Relaxed structures from a DFT study of Co (P63/mmc); in shear on (11-22) along [11-2-3]

They can include metastable forms, forms that only their symmetry keeps from distorting, and reference structures, such as a clean host or a free molecule. Many lattices were held, and may come from another functional.

The crystal (Co, net moment 3.1 μB), relaxed in PBEsol with its shear strain held at 1.4% and its other strains free:
{"group": "C2/c", "cell": {"a": 2.474, "b": 4.25, "c": 3.949, "beta": 90.43}, "sites": [["Co", "4e", 0, 0.3324, 0.25]]}

The crystal (Co, net moment 3.1 μB), relaxed in PBEsol with its shear strain held at 3.5% and its other strains free:
{"group": "C2/c", "cell": {"a": 2.502, "b": 4.239, "c": 3.919, "beta": 90.94}, "sites": [["Co", "4e", 0, 0.3309, 0.25]]}

The crystal (Co, net moment 3.1 μB), relaxed in PBEsol with its shear strain held at 7% and its other strains free:
{"group": "C2/c", "cell": {"a": 2.556, "b": 4.212, "c": 3.87, "beta": 91.51}, "sites": [["Co", "4e", 0, 0.3274, 0.75]]}

The crystal (Co, net moment 3.1 μB), relaxed in PBEsol with its shear strain held at 10.5% and its other strains free:
{"group": "C2/c", "cell": {"a": 2.622, "b": 4.166, "c": 3.829, "beta": 91.61}, "sites": [["Co", "4e", 0, 0.3217, 0.75]]}

The crystal (Co, net moment 3.2 μB), relaxed in PBEsol with its shear strain held at 14% and its other strains free:
{"group": "C2/c", "cell": {"a": 2.702, "b": 4.095, "c": 3.799, "beta": 91.26}, "sites": [["Co", "4e", 0, 0.3126, 0.75]]}

The crystal (Co, net moment 3.1 μB), relaxed in PBEsol with its shear strain held at 8.75% and its other strains free:
{"group": "C2/c", "cell": {"a": 2.587, "b": 4.191, "c": 3.849, "beta": 91.6}, "sites": [["Co", "4e", 0, 0.3249, 0.75]]}

The crystal (Co, net moment 3.2 μB), relaxed in PBEsol with its shear strain held at 12.25% and its other strains free:
{"group": "C2/c", "cell": {"a": 2.661, "b": 4.133, "c": 3.813, "beta": 91.46}, "sites": [["Co", "4e", 0, 0.3175, 0.75]]}

The crystal (Co, net moment 3.2 μB), relaxed in PBEsol with its shear strain held at 11.24% and its other strains free:
{"group": "C2/c", "cell": {"a": 2.638, "b": 4.152, "c": 3.822, "beta": 91.55}, "sites": [["Co", "4e", 0, 0.3199, 0.75]]}

The crystal (Co, net moment 3.5 μB), relaxed in r2SCAN with its shear strain held at 1.4% and its other strains free:
{"group": "C2/c", "cell": {"a": 2.49, "b": 4.259, "c": 3.997, "beta": 90.35}, "sites": [["Co", "4e", 0, 0.3302, 0.75]]}

The crystal (Co, net moment 3.5 μB), relaxed in r2SCAN with its shear strain held at 3.5% and its other strains free:
{"group": "C2/c", "cell": {"a": 2.527, "b": 4.225, "c": 3.975, "beta": 90.66}, "sites": [["Co", "4e", 0, 0.3244, 0.25]]}

The crystal (Co, net moment 3.5 μB), relaxed in r2SCAN with its shear strain held at 2.45% and its other strains free:
{"group": "C2/c", "cell": {"a": 2.508, "b": 4.243, "c": 3.986, "beta": 90.53}, "sites": [["Co", "4e", 0, 0.3273, 0.25]]}

The crystal (Co, net moment 3.5 μB), relaxed in r2SCAN with its shear strain held at 2.98% and its other strains free:
{"group": "C2/c", "cell": {"a": 2.517, "b": 4.234, "c": 3.98, "beta": 90.61}, "sites": [["Co", "4e", 0, 0.3259, 0.25]]}

The crystal (Co, net moment 3.5 μB), relaxed in r2SCAN with its shear strain held at 4.37% and its other strains free:
{"group": "C2/c", "cell": {"a": 2.547, "b": 4.202, "c": 3.969, "beta": 90.66}, "sites": [["Co", "4e", 0, 0.3202, 0.75]]}

The crystal (Co, net moment 3.3 μB), relaxed in RPBE with its shear strain held at 1.4% and its other strains free:
{"group": "C2/c", "cell": {"a": 2.534, "b": 4.351, "c": 4.05, "beta": 90.41}, "sites": [["Co", "4e", 0, 0.3323, 0.25]]}

The crystal (Co, net moment 3.3 μB), relaxed in RPBE with its shear strain held at 3.5% and its other strains free:
{"group": "C2/c", "cell": {"a": 2.563, "b": 4.337, "c": 4.02, "beta": 90.9}, "sites": [["Co", "4e", 0, 0.3304, 0.75]]}

The crystal (Co, net moment 3.3 μB), relaxed in RPBE with its shear strain held at 7% and its other strains free:
{"group": "C2/c", "cell": {"a": 2.621, "b": 4.303, "c": 3.973, "beta": 91.4}, "sites": [["Co", "4e", 0, 0.3259, 0.75]]}

The crystal (Co, net moment 3.3 μB), relaxed in RPBE with its shear strain held at 10.5% and its other strains free:
{"group": "C2/c", "cell": {"a": 2.697, "b": 4.238, "c": 3.938, "beta": 91.3}, "sites": [["Co", "4e", 0, 0.3173, 0.75]]}

The crystal (Co, net moment 3.4 μB), relaxed in RPBE with its shear strain held at 14% and its other strains free:
{"group": "C2/c", "cell": {"a": 2.786, "b": 4.148, "c": 3.916, "beta": 90.83}, "sites": [["Co", "4e", 0, 0.3033, 0.75]]}

The crystal (Co, net moment 3.3 μB), relaxed in RPBE with its shear strain held at 8.75% and its other strains free:
{"group": "C2/c", "cell": {"a": 2.656, "b": 4.274, "c": 3.954, "beta": 91.43}, "sites": [["Co", "4e", 0, 0.3223, 0.25]]}

The crystal (Co, net moment 3.3 μB), relaxed in RPBE with its shear strain held at 9.41% and its other strains free:
{"group": "C2/c", "cell": {"a": 2.671, "b": 4.262, "c": 3.947, "beta": 91.4}, "sites": [["Co", "4e", 0, 0.3206, 0.25]]}
